## the reaction MoO2Cl2* → MoO2Cl* + Cl* on Mo(321) precovered with 12.6 NH per nm², 1.11 nm² cell
harmonic transition-state theory on optB88-vdW//rev-vdW-DF2 results
remark: the same calculation in rev-vdW-DF2 missed its lab check on clean surfaces' barriers; the saddle has no imaginary mode on a rigid slab; may be too fast, as any rise to the separated fragments isn't counted
log10(reaction probability per collision from the gas) at 300 °C, site blocking by the layer ignored: 0.0

## Ir(acac)(CO)2* → Ir(CO)2* + acac* on Ir(211) with 7.7 O per nm² preadsorbed, 1.82 nm² cell, acac: acetylacetonate
harmonic transition-state theory on rev-vdW-DF2 results
remark: this method missed its lab check on clean surfaces' barriers; may be too fast, as any rise to the separated fragments isn't counted
log10(reaction probability per collision from the gas) at 300 °C, site blocking by the layer ignored: -0.5

## the reaction Rh(MeCp)(chd)* → Rh(MeCp)* + chd* on Rh(211) precovered with 1.7 (MeCp) per nm², 1.78 nm² cell, chd: 1,3-cyclohexadiene
harmonic transition-state theory on r²SCAN+rVV10//rev-vdW-DF2 results
remark: the same calculation in rev-vdW-DF2 missed its lab check on clean surfaces' barriers; the layer has a lower arrangement that the search missed; DFT didn't follow the whole path; the slab's lower magnetic state isn't used; may be too fast, as any rise to the separated fragments isn't counted
log10(reaction probability per collision from the gas) at 300 °C, site blocking by the layer ignored: 0.0

## reaction Ru(CH3)Cp(CO)2* → Ru(CH2)Cp(CO)2* + H* on Ru(0001) precovered with 6.3 CH3 per nm², slab cell with a surface area of 1.59 nm²
harmonic transition-state theory on rev-vdW-DF2 results
remark: this method missed its lab check on clean surfaces' barriers; the barrier may be too high, as the path starts above the reactants' lowest state; the layer rearranges into a higher form than its reference, and a lower one may exist; the search may have missed a lower arrangement of the layer; any barrier to entering the layer is left out; may be too fast, as any rise to the separated fragments isn't counted
log10(reaction probability per collision from the gas) at 300 °C, site blocking by the layer ignored: -1.3

## splitting of Co(CO)3(NO)* into Co(CO)2(NO)* and CO* on the silicon-terminated (111) face of CoSi2 already carrying 8.1 adsorbed chlorine atoms per square nanometer, slab cell with a surface area of 1.12 nm²
harmonic transition-state theory on RPBE//rev-vdW-DF2 results
remark: the surface itself rearranges; may be too fast, as any rise to the separated fragments isn't counted
log10(reaction probability per collision from the gas) at 300 °C, site blocking by the layer ignored: -18.5

## reaction Co(acac)3* → Co(CH3C(O)CHC(CH2)O)(acac)2* + H* on Co/Si-terminated CoSi(100) precovered with 2.6 CH3 per nm², 1.56 nm² cell, acac: acetylacetonate
harmonic transition-state theory on optB88-vdW//rev-vdW-DF2 results
remark: the same calculation in rev-vdW-DF2 missed its lab check on clean surfaces' barriers; any barrier to entering the layer is left out; may be too fast, as any rise to the separated fragments isn't counted
log10(reaction probability per collision from the gas) at 300 °C, site blocking by the layer ignored: 0.0

## reaction Ni(CH2CHCH2)(Cp)* → Ni(CH2CHCH2)* + (Cp)* on Al/Ni-terminated NiAl(110) precovered with 12.8 Al per nm², slab cell with a surface area of 0.94 nm²
harmonic transition-state theory on rev-vdW-DF2 results
remark: this method missed its lab check on clean surfaces' barriers; the barrier may be far too high, as the path may not begin at the reactant's lowest pose; the saddle has no imaginary mode on a rigid slab; DFT didn't follow the whole path
log10 of the reaction probability per gas-surface collision at 300 °C: 0.0

## SiH2Cl2(a) → SiH2Cl(a) + Cl(a) on Si-terminated Mo3Si(110) predosed to a coverage of 14.8 F atoms/nm², slab cell with a surface area of 1.35 nm²
harmonic transition-state theory on rev-vdW-DF2 results
remark: this method missed its lab check on clean surfaces' barriers; the layer has a lower arrangement that the search missed; the surface itself rearranges; counts from the reactant's rearranged layer; the top may be too high, as its layer is in a higher form than the reactant's; may include a further rebuilding of the surface
log10(reaction probability per collision from the gas) at 300 °C, site blocking by the layer ignored: -22.1

## the reaction BH2N(C(CH3)(NCH3))(CH3)* → BHN(C(CH3)(NCH3))(CH3)* + H* on Cu(111)
harmonic transition-state theory on optB88-vdW//rev-vdW-DF2 results
remark: the same calculation in rev-vdW-DF2 missed its lab check on barriers
log10 of the reaction probability per gas-surface collision at 300 °C: -1.4

## SiH3CH3* dissociation to SiH2CH3* and H* on the Ni/Si-terminated NiSi(111) surface at a preadsorbed Cl coverage of 6.9 nm⁻², slab cell with a surface area of 1.16 nm²
harmonic transition-state theory on RPBE//rev-vdW-DF2 results
remark: the saddle has no imaginary mode on a rigid slab; the surface itself rearranges; any barrier to entering the layer is left out
log10(reaction probability per collision from the gas) at 300 °C, site blocking by the layer ignored: -13.0

## reaction Cu(hfac)(cod)* → Cu(cyclo[CCH2CH2CHCHCH2CH2CH])(hfac)* + H* on Al-terminated θ-CuAl2(001) precovered with 1.6 hfac per nm², 1.83 nm² cell, cod: 1,5-cyclooctadiene, hfac: hexafluoroacetylacetonate
harmonic transition-state theory on r²SCAN+rVV10//rev-vdW-DF2 results
remark: the same calculation in rev-vdW-DF2 missed its lab check on clean surfaces' barriers; the barrier may be far too high, as the path may not begin at the reactant's lowest pose; the surface itself rearranges; the layer rearranges into a higher form than its reference, and a lower one may exist; may be too fast, as any rise to the separated fragments isn't counted
log10(reaction probability per collision from the gas) at 300 °C, site blocking by the layer ignored: 0.0